Simulation summary

MACE-MPA-0 (machine-learned potential) run on Sc2CdSi2O8 (space group P-3c1) finished: bulk modulus = 84 GPa
PET-OMat-S (machine-learned potential) run on In2LiAgPt4 (space group P4/mmm) finished: bulk modulus = 138 GPa